DFT results

Within LC-ωPBE, a Bi-on-Ge substitution (BiGe) in Ag2CdGeS4 (Pmn2_1) (1 in 4) (remark: doubtful) is found to have a net spin moment of the cell of 0.250 μB and a largest spin moment on one atom of 0.045 μB. A neutral As-on-Bi antisite in Bi2AsTe (R-3m) (32-atom cell) was studied in GGA-PBEsol, where its density of states within about 0.4 eV of the Fermi level equals 0.487 states/eV per atom. Within r²SCAN, a Cr-on-Pt substitution (CrPt) in NbSnPtS6 (P3m1) (1 in 4) is found to have a density of states within about 0.4 eV of the Fermi level of 0.378 states/eV per atom, a spin polarisation near the Fermi level of 17.79 %, a net spin moment of the cell of 3.994 μB and a largest spin moment on one atom of 2.753 μB. The (101) surface of Ca4PtAu (P4/mmm) (12.1 Å film) was studied in r²SCAN, where its mean distance to the nearest neighbour equals 3.000 Å, its distance between the film's outermost nuclei equals 10.43 Å and its shortest distance between two atoms equals 2.951 Å. the NaRhS2(11-20) surface (P-3m1) (10.8 Å film) was studied in r²SCAN, where its ionization energy equals 4.81 eV. The neutral N self-interstitial (N_i) in Ni6In2N (P4/mmm) (36-atom cell) was studied in r²SCAN, where its density of states within about 0.4 eV of the Fermi level equals 0.689 states/eV per atom. Within r²SCAN+rVV10, a neutral Ga vacancy defect (VGa) (site 3 of 6) in InGa6As6Sb (Cm) (42-atom cell, from the pure elements) (remark: doubtful: it includes the strain energy of another functional's geometry) is found to have a formation energy of 3.72 eV. Within GGA-PBEsol, BaSbAsO6 (P312) is found to have a lowest optical phonon at the zone centre (negative if imaginary) of 93.09 cm⁻¹. Within OFR2, a neutral Ga-on-Y antisite (GaY) in SrYZn2Ga2 (P-3m1) (24-atom cell, from the pure elements) (remark: doubtful: it includes the strain energy of another functional's geometry) is found to have a formation energy of 2.68 eV. AuAg3In2 (P3m1) was studied in r²SCAN, where its lattice constant a equals 3.049 Å and its lattice constant c equals 29.38 Å. CaLaZn (I4mm) was studied in r²SCAN, where its density of states within about 0.4 eV of the Fermi level equals 0.920 states/eV per atom. Cs4RbCuSb2 (R-3m) was studied in HSE, where its calculated smallest direct gap equals 1.575 eV. the TaNb2Ge2(1 0 0) surface (P4/mbm) (6.8 Å film) was studied in HSE, where its work function equals 4.24 eV. Within GGA-PBEsol, a neutral Cu vacancy defect (VCu) in HfPdCu (P4/nmm) (24-atom cell, from the pure elements) is found to have a formation energy of 1.45 eV. the SrMg2Zn2(1 0 0) surface (I4/mmm) (6.6 Å film) was studied in r²SCAN, where its work function equals 3.21 eV. Sr2BiSbO2Te3 (Cm) was studied in ωB97X, where its calculated band gap equals 5.27 eV. The (100) surface of TiCoGe2 (P4/nmm) (9.2 Å film) was studied in GGA-PBEsol, where its density of states within about 0.2 eV of the Fermi level equals 0.609 states/eV per atom. Hg substituting for Ga (next to 2 Ca, 8 Ga and 2 Ir) in CaIrGa4 (Pmma) (1 in 16) was studied in r²SCAN+SOC, where its density of states within about 0.4 eV of the Fermi level equals 0.286 states/eV per atom. Within GGA-PBEsol, the (010) surface of In2Ga3AsSb4 (Imm2) (6.6 Å film) is found to have a calculated band gap of 0.00 eV. Within GGA-PBEsol, a (0 0 1)-oriented surface of powellite (calcium molybdate) (8.5 Å film) is found to have an ionization energy of 7.42 eV. the PdAu2Sn4(0 1 0) surface (C2/m) (6.3 Å film) was studied in vdW-DF3-opt2, where its density of states within about 0.2 eV of the Fermi level equals 0.456 states/eV per atom. Ca3Al2Ge4 (C2/m) was studied in r²SCAN, where its lattice constant a equals 12.22 Å, its lattice constant b equals 4.066 Å, its lattice constant c equals 8.609 Å, its density equals 3.870 g/cm³, its mean distance to the nearest neighbour equals 2.684 Å and its β of the conventional cell equals 111.2 °. Be substituting for Ge in hexagonal Mn3Ge (P63/mmc) (1 in 6) was studied in GGA-PBEsol, where its substitution energy equals 0.78 eV. A Si-on-Al substitution (SiAl) (next to 3 Al, 3 Co, 3 Cu and 2 Ir) in IrCo2Cu2Al5 (C2/m) (1 in 15) was studied in LDA, where its density of states within about 0.4 eV of the Fermi level equals 0.440 states/eV per atom.